First-principles data

- CdTe (cadmium telluride) (P3m1), neutral Te vacancy, 36-atom supercell, Cd-rich conditions: PBE energy of formation 1.73 eV